{"formula": "HfGeO4", "sg": "C2/m", "xc": "SevenNet-0+D3(BJ) (machine-learned potential)", "shear modulus (VRH average) [GPa]": 34.39, "Young's modulus E in the Hill approximation [GPa]": 95.65, "Poisson's ratio ν_H in the Hill approximation": 0.391, "longitudinal sound velocity v_l (polycrystalline) [km/s]": 5.321, "aggregate shear-wave velocity V_S [km/s]": 2.255, "elastic-constant Debye temperature T_D [K]": 323.7}